Simulation summary

* MgMnUO6 (#102): r2SCAN+U electron effective mass 7.10 m0